crystal & case & functional & remark & result \\
\hline
the reaction HCl* → Cl* + H* on Ir(111) precovered with 6.8 Cl per nm² & 1.03 nm² cell & harmonic transition-state theory on r²SCAN+rVV10//rev-vdW-DF2 & the same calculation in rev-vdW-DF2 missed its lab check on clean surfaces' barriers & log10 k_b (s⁻¹ per site, unit coverages) at 300 °C 5.3 \\
reaction AlCpCl* → Al(Cp)* + Cl* on Al-terminated RuAl(100) & - & harmonic transition-state theory on r²SCAN+rVV10//rev-vdW-DF2 & the same calculation in rev-vdW-DF2 missed its lab check on barriers; a lower minimum than the products' lies just after the saddle & log10 k_b (s⁻¹ per site, unit coverages) at 300 °C 13.1 \\
*SiClF2 → *SiClF + *F on TaSi2(10-12) (Si-terminated) & - & harmonic transition-state theory on optB88-vdW//rev-vdW-DF2 & the same calculation in rev-vdW-DF2 missed its lab check on barriers; a lower minimum than the products' lies just after the saddle & log10 k_b (s⁻¹ per site, unit coverages) at 300 °C 13.0 \\
reaction cyclo[C(CH2CH3)(SiI3)CHCHCHCH]* → cyclo[C(CH2CH3)(SiI2)CHCHCHCH]* + I* on Si-terminated CoSi2(111) & - & harmonic transition-state theory on RPBE//rev-vdW-DF2 & - & log10 k_b (s⁻¹ per site, unit coverages) at 300 °C 3.3; log10 of the fraction of gas-phase collisions with the surface that lead to reaction at 300 °C -15.1 \\
the reaction SiCl(CH3)3* → Si(CH3)3* + Cl* on Mo(110) & - & harmonic transition-state theory on RPBE//rev-vdW-DF2 & - & log10 k_b (s⁻¹ per site, unit coverages) at 300 °C -0.9; log10 of the fraction of gas-phase collisions with the surface that lead to reaction at 300 °C -11.2 \\
the reaction CH2C(C)CH2* → CH2CCH2* + C* on Al-terminated θ-CuAl2(001) & - & harmonic transition-state theory on optB88-vdW//rev-vdW-DF2 & the same calculation in rev-vdW-DF2 missed its lab check on barriers; the saddle has no imaginary mode on a rigid slab; a much lower path may exist & log10 k_b (s⁻¹ per site, unit coverages) at 300 °C 1.4 \\
SiH2(ads) → SiH(ads) + H(ads) on the Ni(111) surface & - & harmonic transition-state theory on RPBE//rev-vdW-DF2 & - & log10 k_b (s⁻¹ per site, unit coverages) at 300 °C 10.7 \\
loss of iodine from SiI3N(C(CH3)(NCH3))(CH3)* to form SiI2N(C(CH3)(NCH3))(CH3)* and I* on the Si-terminated (111) facet of NiSi2 & - & harmonic transition-state theory on r²SCAN+rVV10//rev-vdW-DF2 & the same calculation in rev-vdW-DF2 missed its lab check on barriers & log10 k_b (s⁻¹ per site, unit coverages) at 300 °C -3.0; log10 of the fraction of gas-phase collisions with the surface that lead to reaction at 300 °C -2.4 \\
the reaction Co(CH3)Cl* + H* → CoCl* + CH4* on Al/Co-terminated CoAl(110) & - & harmonic transition-state theory on r²SCAN+rVV10//rev-vdW-DF2 & the same calculation in rev-vdW-DF2 missed its lab check on barriers; the energy of spin polarization is rev-vdW-DF2's; the program warned about an electronic state; the saddle is only one stage's, and another may be higher; DFT didn't follow the whole path; the slab's lower magnetic state isn't used & log10 k_b (s⁻¹ per site, unit coverages) at 300 °C 6.9 \\
the reaction CH3O* → HCHO* + H* on Si-terminated NbSi2(10-12) & - & harmonic transition-state theory on rev-vdW-DF2 & this method missed its lab check on barriers; the surface itself rearranges & log10 k_b (s⁻¹ per site, unit coverages) at 300 °C 2.2 \\
*WO2F → *WO2 + *F on t-WSi2(112) (tetragonal phase, Si-terminated) & - & harmonic transition-state theory on r²SCAN+rVV10//rev-vdW-DF2 & the same calculation in rev-vdW-DF2 missed its lab check on barriers; the surface itself rearranges & log10 k_b (s⁻¹ per site, unit coverages) at 300 °C 1.9 \\
reaction Ru(EtCp)(dmpd)* → Ru(CH3C(CH2)CC(CH2)CH3)(EtCp)* + H* on Ru(10-11) & dmpd: 2,4-dimethylpentadienyl & harmonic transition-state theory on RPBE//rev-vdW-DF2 & - & log10 k_b (s⁻¹ per site, unit coverages) at 300 °C -13.0; log10 of the fraction of gas-phase collisions with the surface that lead to reaction at 300 °C -15.2 \\